- a single W adatom on one layer of pseudomorphic Ir on Cu(111): transition-state theory on PBEsol (remark: not checked against measurements; the adatom is metastable, as it's lower once it enters or rearranges the surface; the adatom is partly embedded, or the surface buckles under it; the added element's arrangement is assumed; the prefactor is assumed, and may be tenfold off) rate per path of hopping in the easiest direction (25 °C) 380000 s⁻¹, rate per path of hopping in the easiest direction (100 °C) 1.3e+07 s⁻¹, rate per path of hopping in the easiest direction (250 °C) 8.4e+08 s⁻¹, rate per path of hopping in the easiest direction (400 °C) 8.9e+09 s⁻¹